Computed values

| compound | system | functional | result |
|---|---|---|---|
| Ge(111), with one Cl on each top Ge atom | recoil ejection of GeCl from the surface, kick along the outward normal to the group GeCl as a whole, which has 3 Ge-Ge bonds to the surface and whose Ge lies 2.16 Å below the highest atom, 1.25 nm² cell at 0 K, one trajectory after a recoil of 5.81 eV | r2SCAN molecular dynamics | magnetic moment summed over the atomic spheres of the GeCl at 16.56 fs 0.00 μB; magnetic moment summed over the atomic spheres of the GeCl at 34.95 fs 0.00 μB; magnetic moment summed over the atomic spheres of the GeCl at 56.76 fs 0.17 μB; magnetic moment summed over the atomic spheres of the GeCl at 82.99 fs 0.09 μB; magnetic moment summed over the atomic spheres of the GeCl at 114.25 fs 0.00 μB; magnetic moment summed over the atomic spheres of the GeCl at 145.51 fs 0.00 μB |
| Si0.5Ge0.5(100) (2×1), H-capped on every dimer atom, with 6.5 nm⁻² of the H exchanged for Cl | recoil ejection of GeCl from the surface, Ge at z_top − 2.05 Å (z_top = highest atom), GeCl kicked as one unit along the outward normal, bonded to the surface via 2 Ge-Ge and 1 Ge-Si, A = 1.22 nm², T = 0 K, 7.012 eV recoil, single trajectory | r2SCAN molecular dynamics | magnetic moment summed over the atomic spheres of the GeCl at 15.48 fs 0.00 μB; magnetic moment summed over the atomic spheres of the GeCl at 31.79 fs 0.00 μB; magnetic moment summed over the atomic spheres of the GeCl at 50.4 fs 0.22 μB; magnetic moment summed over the atomic spheres of the GeCl at 76.49 fs 0.11 μB; magnetic moment summed over the atomic spheres of the GeCl at 100.34 fs 0.00 μB; magnetic moment summed over the atomic spheres of the GeCl at 132.13 fs 0.00 μB |